First-principles data

Crystal, Space group, System, Functional, Remark, Result
InSb₂Te₄, -, "neutral vacant indium site in a sheet, relative to the pure elements, supercell of 28 atoms", HSE, doubtful: it includes the strain energy of another functional's geometry, defect formation energy -0.09 eV
PdTlYb, "P31m, No. 157", "gallium atom occupying a thallium lattice site, 1-in-9 replacement", PET-OMat-S (machine-learned potential), -, substitution energy -0.81 eV
indium antimonide-IV, "Cmcm, No. 63", -, r2SCAN+rVV10, -, density of states within about 0.4 eV of the Fermi level 0.328 states/eV per atom
CoPTe, P21/c, "(010) surface, 14.4 Å film", WC, -, calculated band gap 0.00 eV